Computed values

cubic BN, C_B, charge 0, spin 1/2, about C3v symmetry, nucleus: B with 4 N at 1.55 to 1.56 Å, 2.35 Å from the atom with the most spin, mean of 3 alike; HSE06 (remark: this charge is never the stable one; in a test radical the isotropic part was over 25% off the all-electron value); smallest-magnitude ¹¹B A-tensor principal component: 15.8 MHz; middle ¹¹B hyperfine tensor eigenvalue (ordered by magnitude): 17.6 MHz; ¹¹B principal hyperfine component Azz (largest in magnitude): 20.4 MHz; core contribution to A_iso(¹¹B): -0.64 MHz